Calculated properties

* methylated a-SiO2 representing SiOCH, with surface densities of 2.8 nm⁻² for Si-CH3 and 1.4 nm⁻² for OH, reaction O-H* + SnCl4 → O-SnCl3* + HCl, simulation cell cross-section 1.45 nm²: r2SCAN+rVV10 (remark: one patch of a glass that a learned potential made; the slab may have a lower form) length of the new Sn-O bond in the product 1.92 Å